Simulation summary

H4SnNBr3 (R3)
functional: GGA-PBEsol
calculated band gap: 0.95 eV

CdZn7Te8 (P3m1)
functional: B1WC
calculated band gap: 1.85 eV

C8H8P2Se2 (C2/c), at a pressure of 3 GPa
functional: rVV10
calculated band gap: 0.00 eV

In3GaAl2As6 (Cm)
functional: AM05
calculated band gap: 0.38 eV